## tetragonal Zn3MoO4 (zinc molybdenum oxide) (space group P-4m2, #115)
r2SCAN+U results
ρ_calc: 5.93 g/cc
ΔE vs. competing phases: 77 meV/atom

## Mg30FeVO32 (space group P4/mmm)
r2SCAN+U results
ρ_calc: 3.74 g/cc
ΔE vs. competing phases: 15 meV/atom

## monoclinic MnScN2 (manganese scandium nitride) (space group C2/m, #12)
r²SCAN results
ρ_calc: 5.13 g/cc
ΔE vs. competing phases: 82 meV/atom
atomisation energy per atom: 5.51 eV atom⁻¹

## Li3Zr3Rh3Sn2Si (space group Imm2)
r2SCAN+rVV10 results
ρ_calc: 7.57 g/cc
ΔE vs. competing phases: 33 meV/atom
atomisation energy per atom: 5.16 eV atom⁻¹

## cubic Ca6Mg2O (calcium magnesium oxide) (space group Fm-3m, #225)
r²SCAN results
ρ_calc: 1.89 g/cc
ΔE vs. competing phases: 68 meV/atom
atomisation energy per atom: 2.78 eV atom⁻¹
DOS at EF: 0.87 per eV per atom

## rhombohedral Zr5ReOs4 intermetallic (space group R-3m, #166)
GGA-PBEsol results
ρ_calc: 13.58 g/cc
DOS at EF: 0.26 per eV per atom

## monoclinic Ba4CaCo2N4 (barium calcium cobalt nitride) (space group P21/c, #14)
r²SCAN results
ρ_calc: 4.93 g/cc
ΔE vs. competing phases: 28 meV/atom
atomisation energy per atom: 4.15 eV atom⁻¹

## YWC2 (space group Pnma)
r²SCAN results
ρ_calc: 9.46 g/cc
ΔE vs. competing phases: 6 meV/atom
atomisation energy per atom: 7.21 eV atom⁻¹
DOS at EF: 0.28 per eV per atom

## InF3 (space group Cmcm)
r²SCAN results
ρ_calc: 3.98 g/cc
ΔE vs. competing phases: 12 meV/atom
atomisation energy per atom: 4.05 eV atom⁻¹
measured: InF3 (R-3c): cohesive energy 4.31 eV per atom (heats of formation); InF3 (hexagonal, R-3c): density 4.39 g/cm³ (298 K)

## rhombohedral Cu5Co4AlO10 (copper cobalt aluminum oxide) (space group R-3m, #166)
r2SCAN+U results
ρ_calc: 6.23 g/cc
ΔE vs. competing phases: 0 meV/atom

## V3O7 (space group I4/mmm)
r²SCAN results
ρ_calc: 3.80 g/cc
ΔE vs. competing phases: 5 meV/atom
atomisation energy per atom: 5.92 eV atom⁻¹
DOS at EF: 0.11 per eV per atom
measured: V3O7 (C2/c): density 3.61 g/cm³

## tetragonal TlCuIn2Te4 (thallium copper indium telluride) (space group I-4, #82)
r²SCAN results
ρ_calc: 5.74 g/cc
ΔE vs. competing phases: 150 meV/atom
atomisation energy per atom: 2.76 eV atom⁻¹

## Nb2In2CS2 (space group R-3m)
vdW-DF3-opt2 results
ρ_calc: 6.17 g/cc
ΔE vs. competing phases: 11 meV/atom
DOS at EF: 0.34 per eV per atom

## monoclinic Mg3TeSe2 (space group Cc, #9)
r2SCAN+rVV10 results
ρ_calc: 3.51 g/cc
ΔE vs. competing phases: 27 meV/atom
atomisation energy per atom: 3.52 eV atom⁻¹

## tetragonal Na2Cu2TiSe4 (sodium copper titanium selenide) (space group P42/mcm, #132)
r2SCAN+rVV10 results
ρ_calc: 4.49 g/cc
ΔE vs. competing phases: 25 meV/atom
atomisation energy per atom: 3.88 eV atom⁻¹

## Hf3Ti2TaN6 (space group Cm)
r²SCAN results
ρ_calc: 11.47 g/cc
ΔE vs. competing phases: 84 meV/atom
atomisation energy per atom: 7.18 eV atom⁻¹
DOS at EF: 0.33 per eV per atom

## cubic Sc4RhPt3 intermetallic (space group Im-3m, #229)
r²SCAN results
ρ_calc: 10.33 g/cc
ΔE vs. competing phases: 20 meV/atom
atomisation energy per atom: 6.05 eV atom⁻¹
DOS at EF: 0.53 per eV per atom

## trigonal Ga3WMo3Se11 (gallium tungsten molybdenum selenide) (space group P321, #150)
r2SCAN+rVV10 results
ρ_calc: 6.32 g/cc
ΔE vs. competing phases: 9 meV/atom
atomisation energy per atom: 4.32 eV atom⁻¹

## hexagonal InSiPS (space group P63mc, #186)
r2SCAN+rVV10 results
ρ_calc: 3.67 g/cc
ΔE vs. competing phases: 119 meV/atom
atomisation energy per atom: 3.86 eV atom⁻¹

## rhombohedral Pt2Se3 (platinum selenide) (space group R-3m, #166)
rev-vdW-DF2 results
ρ_calc: 10.30 g/cc
ΔE vs. competing phases: 7 meV/atom
DOS at EF: 0.30 per eV per atom

## orthorhombic SrTl4Te (strontium thallium telluride) (space group Cmcm, #63)
GGA-PBEsol results
ρ_calc: 8.95 g/cc
ΔE vs. competing phases: 104 meV/atom
DOS at EF: 0.35 per eV per atom

## orthorhombic In2Se3 (indium selenide) (space group Cmc21, #36)
r2SCAN+rVV10 results
ρ_calc: 5.93 g/cc
ΔE vs. competing phases: 5 meV/atom
atomisation energy per atom: 3.35 eV atom⁻¹
measured: In2Se3 (hexagonal): density 5.8 g/cm³ (298 K); In2Se3 (phase not stated): cohesive energy 3.05 eV per atom (heats of formation)

## tetragonal ThN2 (thorium nitride) (space group I4/mmm, #139)
r²SCAN results
ρ_calc: 10.91 g/cc
ΔE vs. competing phases: 191 meV/atom
atomisation energy per atom: 6.42 eV atom⁻¹
DOS at EF: 0.29 per eV per atom

## triclinic Ca2Sc4O7 (calcium scandium oxide) (space group P-1, #2)
r²SCAN results
ρ_calc: 3.85 g/cc
ΔE vs. competing phases: 113 meV/atom
atomisation energy per atom: 6.46 eV atom⁻¹
DOS at EF: 0.28 per eV per atom

## tetragonal La2NiCu3Si4 (lanthanum nickel copper silicide) (space group P-4m2, #115)
r²SCAN results
ρ_calc: 6.31 g/cc
ΔE vs. competing phases: 6 meV/atom
atomisation energy per atom: 4.94 eV atom⁻¹
DOS at EF: 0.37 per eV per atom

## MnBe3 (space group Pm-3m)
GGA-PBEsol results
ρ_calc: 4.06 g/cc
ΔE vs. competing phases: 24 meV/atom
DOS at EF: 0.42 per eV per atom

## monoclinic Mg2HfZr3N6 (magnesium hafnium zirconium nitride) (space group C2, #5)
GGA-PBEsol results
ρ_calc: 7.13 g/cc
ΔE vs. competing phases: 36 meV/atom
DOS at EF: 0.22 per eV per atom

## rhombohedral Zr6Ti2Re intermetallic (space group R-3, #148)
r²SCAN results
ρ_calc: 7.26 g/cc
ΔE vs. competing phases: 88 meV/atom
atomisation energy per atom: 5.68 eV atom⁻¹
DOS at EF: 0.94 per eV per atom

## rhombohedral CsZnScS3 (cesium zinc scandium sulfide) (space group R3m, #160)
r2SCAN+rVV10 results
ρ_calc: 4.00 g/cc
ΔE vs. competing phases: 60 meV/atom
atomisation energy per atom: 4.28 eV atom⁻¹

## Cu2AlRhO4 (space group P-3m1)
r2SCAN+U results
ρ_calc: 6.16 g/cc
ΔE vs. competing phases: 31 meV/atom

## Zr4C3 (space group C2/m)
GGA-PBEsol results
ρ_calc: 6.52 g/cc
ΔE vs. competing phases: 12 meV/atom
DOS at EF: 0.35 per eV per atom

## Sc3BN (space group R-3m)
r²SCAN results
ρ_calc: 3.51 g/cc
ΔE vs. competing phases: 44 meV/atom
atomisation energy per atom: 5.72 eV atom⁻¹
DOS at EF: 0.68 per eV per atom